According to a mean-field microkinetic model on rev-vdW-DF2 (worse than guessing on published processes), three-step thermal Ru ALD (Ru(TMM)(CO)₃ → HI → H₂) on Ru(0001) (doses: 10 Pa for 2 s then 100 Pa for 10 s then 100 Pa for 10 s, with 5 s purges, tmm: trimethylenemethane) (remark: this model missed its lab check; the model has no sink for the precursor's carbon, so any that stays limits growth; by-products leave only because the model's crowding weakens their binding; self-limited growth, with solid C favoured) has a net number of Ru atoms deposited per unit area per cycle at 200 °C of 0.84 atoms/nm² and a net number of Ru atoms deposited per unit area per cycle at 300 °C of 1.5 atoms/nm².